Calculations on the bond scission of adsorbed CH3 that gives CH2* and H* on ruthenium (0001) with RPBE//rev-vdW-DF2 (remark: not checked against measurements) yield a reaction energy (each species adsorbed separately) of -0.12 eV.